Calculated properties

crystal  system  functional  remark  work function of the surface without the monolayer [eV]
bare Cu(100) surface  ordered monolayer of the thiol C7H8S (R-SH → RS* + ½ H2, R = benzyl), molecules packed at 5.26 per nm², 2 to a cell  optB88-vdW on rev-vdW-DF2 geometries  not checked against measurements; noisy by about 0.05 eV  4.83
Ta-terminated (0001) face of θ-TaN  ordered monolayer of the phosphonic acid C10H6F17O3P (R-PO(OH)2 → RPO3H* + ½ H2, R = 1H,1H,2H,2H-perfluorodecyl), molecules packed at 2.69 per nm², 1 to a cell  BEEF-vdW on rev-vdW-DF2 geometries  not checked against measurements  5.25
bare Ag(111) surface  ordered monolayer of the thiol C6HF5S (R-SH → RS* + ½ H2, R = pentafluorophenyl), molecules packed at 3.47 per nm², 2 to a cell  optB88-vdW on rev-vdW-DF2 geometries  not checked against measurements; noisy by about 0.05 eV  4.79
bare Rh(111) surface  ordered monolayer of the phosphonic acid C6H6F9O3P (R-PO(OH)2 → RPO3H* + ½ H2, R = 1H,1H,2H,2H-perfluorohexyl), molecules packed at 2.68 per nm², 1 to a cell  optB88-vdW on rev-vdW-DF2 geometries  not checked against measurements; noisy by about 0.05 eV  5.46
bare Al(111) surface  ordered monolayer of the phosphonic acid C6H7O3P (R-PO(OH)2 → RPO3H* + ½ H2, R = phenyl), molecules packed at 3.63 per nm², 1 to a cell  BEEF-vdW on rev-vdW-DF2 geometries  not checked against measurements  4.29
pristine ZrN(100)  ordered monolayer of the carboxylic acid C9H18O2 (R-COOH → RCOO* + ½ H2, R = octyl), molecules packed at 3.18 per nm², 1 to a cell  optB88-vdW on rev-vdW-DF2 geometries  not checked against measurements; noisy by about 0.05 eV  2.70
bare Ta(110)  ordered monolayer of the amine C4H11N (R-NH2 → RNH2*, R = butyl), 3.72 molecules per nm², 2 per cell  optB88-vdW on rev-vdW-DF2 geometries  not checked against measurements; noisy by about 0.05 eV  4.99
pristine RuAl(110)  ordered monolayer of the phosphonic acid C11H25O4P (R-PO(OH)2 → RPO3H* + ½ H2, R = 11-hydroxyundecyl), molecules packed at 3.99 per nm², 1 to a cell  optB88-vdW on rev-vdW-DF2 geometries  not checked against measurements; r2SCAN+rVV10's magnetism here may be an artefact; noisy by about 0.05 eV  4.91
bare RuO2(110)  ordered monolayer of the amine C18H39N (R-NH2 → RNH2*, R = octadecyl), 2.55 molecules per nm², 1 per cell  r2SCAN+rVV10 on rev-vdW-DF2 geometries  not checked against measurements; r2SCAN+rVV10's magnetism here may be an artefact  5.60
bare Pt(111) surface  ordered monolayer of the sulfonic acid C12H26O3S (R-SO3H → RSO3* + ½ H2, R = dodecyl), molecules packed at 4.28 per nm², 2 to a cell  rev-vdW-DF2  not checked against measurements  5.99
bare NiAl(110)  ordered monolayer of the carboxylic acid C13H23F3O2 (R-COOH → RCOO* + ½ H2, R = 12,12,12-trifluorododecyl), 4.33 molecules per nm², 1 per cell  optB88-vdW on rev-vdW-DF2 geometries  not checked against measurements; noisy by about 0.05 eV  4.92
bare Ir(111)  ordered monolayer of the sulfonic acid C4H10O3S (R-SO3H → RSO3* + ½ H2, R = butyl), 5.24 molecules per nm², 1 per cell  r2SCAN+rVV10 on rev-vdW-DF2 geometries  not checked against measurements  5.64
bare Au(111) surface  ordered monolayer of the thiol C11H24OS (R-SH → RS* + ½ H2, R = 11-hydroxyundecyl), molecules packed at 5.49 per nm², 2 to a cell  optB88-vdW on rev-vdW-DF2 geometries  not checked against measurements; noisy by about 0.05 eV; without the herringbone reconstruction  5.49